Calculations on ordered HgAl3.5In0.5Sb4Te (Pm) with HSE06 (remark: doubtful: it includes the strain energy of another functional's geometry) yield an energy relative to the composition-weighted average of HgIn4Sb4Te and HgAl4Sb4Te in their R3m forms of 2.027 meV per atom.
With PBEsol, we obtain for ordered HgAl0.5In3.5Sb4Te (Pm) an energy relative to the composition-weighted average of HgIn4Sb4Te and HgAl4Sb4Te in their R3m forms of 4.238 meV per atom.